DFT results

AgCu3Cl4 (I-42m) | DFT-r2SCAN | energy above hull 56 meV/atom | cohesive energy 3.03 eV/atom | density 4.38 g/cm³
Sr3Mn2MoO9 (P-3m1) | r²SCAN+U | mean Bader charge (Sr) 1.64 e | mean Bader charge (Mn) 1.81 e | mean Bader charge (Mo) 2.89 e | mean Bader charge (O) -1.27 e
Na2CaPd2O6 (C2/m) | DFT-r2SCAN | electron density of states mass 3.9 m_e | effective density of conduction states at 300 K 2e+20 per cm³ | distance to the next conduction band 0.25 eV | hole mass 2.1 m_e | hole density of states mass 2.4 m_e | effective density of valence states at 300 K 9.6e+19 per cm³
Y6NiBr10 (P-1) | r²SCAN+rVV10 | shear modulus 15.2 GPa | Young's modulus 37.6 GPa | Poisson ratio 0.24 | density 4.50 g/cm³ | hydrostatic bulk modulus 22.6 GPa | universal anisotropy index 1.0
CdZnTiO4 (Cmcm) | DFT-r2SCAN | electron density of states mass 0.63 m_e | effective density of conduction states at 300 K 1.3e+19 per cm³ | distance to the next conduction band 0.82 eV | hole mass 1.8 m_e | hole density of states mass 1.9 m_e | effective density of valence states at 300 K 6.4e+19 per cm³
CaMgHgF6 (P42nm) | DFT-r2SCAN | mean electron mass 0.71 m_e
KYCu2As2 (P-3m1) | DFT-r2SCAN | volume 21.7 Å³/atom
Cs3LaAc2S6 (C2/m) | r²SCAN+rVV10 | mean Bader charge (Cs) 0.79 e | mean Bader charge (La) 1.94 e | mean Bader charge (Ac) 2.07 e | mean Bader charge (S) -1.41 e